DFT results

- tetragonal Ge2HfNb2Zr [#107]: DFT-PBEsol ΔEf -0.7 eV/atom
- elpasolite Cs2CuF6K, -1.6% biaxial strain in the (111) plane: DFT-r2SCAN magnetic moment per atom 0.2 μB per atom
- tetragonal GeTaV [#129]: mBEEF average DOS within approximately ±0.4 eV of the Fermi level 0.525 states/eV per atom
- orthorhombic Ni2SrZn2 [#69]: PBEsol+DMFT maximum long-time d-shell magnetic moment in the paramagnetic phase 0.057 Bohr magnetons, largest instantaneous d-shell magnetic moment 0.879 Bohr magnetons, mass enhancement m*/m 1.255
- InAl3P2As2 [P-4m2]: PET-OMAD-S (machine-learned potential) mean atomic volume 23 Å^3/atom
- monoclinic PbRh10Sn [#12], -1% uniaxial strain along [100]: DFT-PBEsol mean atomic volume 15 Å^3/atom
- Ti5Al2 [C2/m]: PET-OMAD-S (machine-learned potential) ΔEf -0.3 eV/atom
- SnGe5C2 [Cmm2]: DFT-PBEsol (remark: without LO-TO splitting) highest Γ-point phonon frequency 531 cm^-1
- rhombohedral Pb2S3SeSn2 [#166], -4.5% uniaxial strain along [0001]: MACE-MPA-0 (machine-learned potential) mean atomic volume 27 Å^3/atom
- orthorhombic Ni2SnTa2 [#65]: DFT-r2SCAN mean atomic volume 15 Å^3/atom
- orthorhombic Al2As2In3Sb3 [#44]: vdW-DF3-opt1 mean atomic volume 30 Å^3/atom
- Ti2PtS4Se2 [P3m1]: rVV10 lowest ω_opt(Γ) (< 0 if imaginary) 25.14 cm^-1
- orthorhombic LuVO4 (lutetium vanadate) [#63]: DFT-r2SCAN lattice parameter along the a axis 5.764 Å, unit-cell edge length b 8.594 Å, unit-cell parameter c 6.925 Å, calculated density 5.614 g/cm^3, mean nearest-neighbour distance 1.785 Å [measured: LuVO4 (zircon type, I41/amd): density 6.23 g/cm³]
- tetragonal NiRhZn4 [#139]: DFT-PBEsol lowest ω_opt(Γ) (< 0 if imaginary) 51.97 cm^-1, phonon contribution to the basal-plane electrical resistivity at 300 K 6.858 micro-ohm cm, phonon-limited resistivity along the c axis at 300 K 14.34 micro-ohm cm, electron-phonon interaction constant lambda 0.280, conduction-electron mean free path at 300 K 14.15 nm
- tetragonal NiPd2Ta [#123], -3.6% biaxial strain in the (001) plane, other dimensions held: DFT-r2SCAN mean nearest-neighbour distance 2.611 Å, d_min(Ta–first shell) 2.611 Å, maximum distance from Ta to its first-shell neighbors 2.685 Å
- rhombohedral Pb2Sc3 [#166]: PET-OMAD-S (machine-learned potential) GH 31.81 GPa, VRH Young's modulus 79.46 GPa, elastic stiffness c11 89.74 GPa, elastic stiffness c12 29.78 GPa, elastic stiffness c13 36.33 GPa, elastic stiffness c33 90.53 GPa
- trigonal AlAs2In3P2 [#156], -4.5% uniaxial strain along [1-100]: DFT-r2SCAN lowest ω_opt(Γ) (< 0 if imaginary) 36.93 cm^-1
- monoclinic CaPt3Si6Sr2 [#12]: DFT-PBEsol average DOS within approximately ±0.4 eV of the Fermi level 0.321 states/eV per atom
- tetragonal Cu4Te4Ti [#121]: AM05 conduction-band effective mass 1.01 mₑ
- tetragonal HfO3Y2 [#139]: DFT-PBEsol average DOS within approximately ±0.2 eV of the Fermi level 0.440 states/eV per atom, GH 49.20 GPa, VRH Young's modulus 134.0 GPa, elastic stiffness c11 229.4 GPa, elastic stiffness c12 193.2 GPa, elastic stiffness c13 72.69 GPa
- rhombohedral AgCa2Zn3 [#166]: MACE-MPA-0 (machine-learned potential) GH 22.11 GPa, VRH Young's modulus 57.10 GPa, elastic stiffness c11 74.00 GPa, elastic stiffness c12 29.66 GPa, elastic stiffness c13 31.12 GPa, elastic stiffness c33 79.18 GPa
- orthorhombic AlSi2Y2 [#71]: HISS lowest ω_opt(Γ) (< 0 if imaginary) 155.9 cm^-1
- cubic In2PdRh [#225]: BEEF-vdW bulk modulus B0 120 GPa
- rhombohedral As5GaIn6Sb2 [#160]: PET-OMAD-S (machine-learned potential) mean atomic volume 29 Å^3/atom
- rhombohedral ordered SrSe0.5Te0.5 [#166]: DFT-r2SCAN theoretical energy band gap 2.2 eV
- Ti3Co2Cu [P-3m1]: DFT-PBEsol theoretical energy band gap 0.0 eV
- tetragonal Cu2HgLaSi [#107], on the lattice of LaZn2HgSi: DFT-r2SCAN (remark: without LO-TO splitting) highest Γ-point phonon frequency 297 cm^-1
- tetragonal Al2Ir3Sc [#123]: DFT-HSE06 average DOS within approximately ±0.2 eV of the Fermi level 0.158 states/eV per atom
- CaCdZn3Se5 [Imm2]: DFT-PBEsol lowest ω_opt(Γ) (< 0 if imaginary) 19.83 cm^-1
- orthorhombic MoS2Se6Ti2W [#25], -1% biaxial strain in the (010) plane: rVV10 average DOS within approximately ±0.4 eV of the Fermi level 0.582 states/eV per atom, E_strain 2.307 meV/atom, mean in-plane normal stress in the tension-positive convention -1.791 GPa
- rhombohedral CuPtSrZn [#160]: HSEsol average DOS within approximately ±0.2 eV of the Fermi level 0.346 states/eV per atom, mean magnitude of the group velocity on the Fermi surface 6.936 10⁵ m/s
- orthorhombic AlAs2Ga4N3 [#44]: DFT-PBEsol average DOS within approximately ±0.2 eV of the Fermi level 0.064 states/eV per atom, GH 61.06 GPa, VRH Young's modulus 155.3 GPa, Poisson's ratio (Voigt–Reuss–Hill average) 0.272, estimated Vickers hardness (empirical correlation) 9.220 GPa, aggregate compressional wave velocity VP 5.889 km/s